Calculated properties

gaseous BHBr, name: bromohydridoboron
functional: binary-encounter-Bethe (BEB) theory on Hartree-Fock orbitals with an ωB97M-V threshold
remark: not checked against measurements
electron-impact total ionization cross section (TICS) at 10 eV: 0.187 Å²
electron-impact total ionization cross section (TICS) at 12 eV: 0.433 Å²
electron-impact total ionization cross section (TICS) at 15 eV: 1.35 Å²
electron-impact total ionization cross section (TICS) at 20 eV: 2.96 Å²
electron-impact total ionization cross section (TICS) at 30 eV: 4.96 Å²
electron-impact total ionization cross section (TICS) at 50 eV: 6.30 Å²

two-atom system of uncharged Cl and Cu in free space, lowest electronic state found, relative to the separated-atom limit
functional: scalar-relativistic ωB97M-V
remark: not checked against measurements
interaction energy at a separation of 1.8 Å: -3.175 eV

perovskite SrHfO3 with 1 Hf for Sr and 1 Sr vacancy in 8 formula units, lowest arrangement found, stress-free, space group Pmm2
functional: r2SCAN+rVV10
remark: not checked against measurements
calculated bandgap energy: 4.63 eV

gas-phase negative ion formation via e⁻ + MgI(NH2) → Mg(NH2) + I⁻
functional: PBE0-D3(BJ)//ωB97X-D3(BJ)
remark: not checked against measurements
thermochemical threshold at 0 K: 0.48 eV

NH2/OH/NH-terminated a-Si2N2O (1.7, 3.4 and 3.4 groups/nm², respectively), etch step (*NH)2(*O)Si(OH) + HF(g) + H2O(g) → (*NH)(*O)SiF(OH) + *NH2 + H2O(g) (HF breaking the Si-N back bond, with H2O as the proton's relay), Si site with initial bond lengths Si-O 1.62, 1.66 Å and Si-N 1.70, 1.73 Å, breaking the 1.73 Å bond, 1.18 nm² cell
functional: r2SCAN+rVV10
remark: its edge-sharing tetrahedra may be unusually reactive; one patch of a glass that a learned potential made; one site of one small amorphous model; the surface is metastable, as it has a lower form
product Si-F bond length (new bond): 1.59 Å
product N-H bond length (new bond): 1.01 Å

polar o-Hf0.5Zr0.5O2 with 3.12% of the cations replaced by Be and 1.56% of the O sites left vacant as compensation, (001) film with εxx = εyy = 0% in the film plane, one quasirandom Zr16Hf15BeO63 supercell, monodomain, index 1 for the long axis, index 3 for the polarization direction relative to fluorite
functional: PBEsol
remark: not checked against measurements
elastic stiffness constant C44: 80 GPa
elastic stiffness constant C55: 76 GPa
elastic stiffness constant C66: 111 GPa

reaction SiN(CH3)2* → N(CH3)2* + Si* on Si-terminated ZrSi2(021) (axes c < a < b)
functional: r2SCAN+rVV10//rev-vdW-DF2
remark: the same calculation in rev-vdW-DF2 missed its lab check
activation energy from the adsorbed reactant: 1.03 eV

TiSi2 in Fddd, #70, isolated [010] nanowire with a diameter of 0.44 nm, made, axes chosen so that a < b < c, 9-atom Ti3Si6 repeat unit
functional: PBEsol on rescaled r2SCAN geometries
remark: partly reconstructed from the ideal cut
maximum atomic magnetic moment: 0.35 μ_B
lowest signed atom-resolved magnetic moment (positive along the largest moment): -0.35 μ_B
signed sum of atomic magnetic moments in the 9-atom cell: 0.00 μ_B

the reaction AlClI* → AlCl* + I* on Al-terminated γ-TiAl(110)
functional: harmonic transition-state theory on rev-vdW-DF2
remark: this method missed its lab check on barriers
log10 kf(200 °C) in s⁻¹: 10.4
log10 kf(300 °C) in s⁻¹: 10.8
log10 kf(400 °C) in s⁻¹: 11.0
log10 of the backward rate constant in site⁻¹ s⁻¹ at 300 °C and unit coverages: 11.7

α-quartz SiO2, complex of an interstitial H atom and a Si vacancy (H_i–V_Si), charge -2, spin 1/2, about C1 symmetry, nucleus: O with 1 H at 1.40 Å and 1 Si at 1.55 Å, 2.77 Å from the atom with the most spin
functional: r2SCAN on HSE06 geometries
remark: in a test radical the isotropic part was over 25% off the all-electron value
¹⁷O hyperfine coupling (Axx + Ayy + Azz)/3: -7.93 MHz
b(¹⁷O) in A∥ = a + 2b: -4.60 MHz

hydroxylated m-HfO2(-111) with 2.3 terminal and 2.3 bridging OH groups per nm², reaction O-H* + (O)2Hf(NMe2)2* → (O)3Hf(NMe2)* + HNMe2 (later ligand exchange; following O-H* + Hf(NMe2)4 → O-Hf(NMe2)3* + HNMe2 and then O-H* + O-Hf(NMe2)3* → (O)2Hf(NMe2)2* + HNMe2; the grafted Hf is bonded to four O of the surface), 1.31 nm² simulation cell
functional: r2SCAN+rVV10
TS distance between the H and N atoms that become bonded: 1.36 Å
TS distance between the Hf and O atoms that become bonded: 2.25 Å
TS bond length of the O–H bond that is cleaved: 1.18 Å
TS bond length of the Hf–N bond that is cleaved: 2.17 Å
lower bound on the magnitude of the imaginary frequency at the transition state: 1032 cm⁻¹

clean TiN(100) surface, reaction [C5H8O2]H* + RuO4 → [C5H8O2]ORuO2(OH)* at a full inhibitor layer of pivalic acid (bound by tBuCOOH → C5H9O2* + ½ H2; 3.9 per nm²), 1.78 nm² periodic slab model
functional: optB88-vdW//r2SCAN+rVV10
remark: not checked against measurements; an unconfirmed saddle; the reference layer relaxed to a lower form
apparent activation energy relative to the separated reactants: 0.49 eV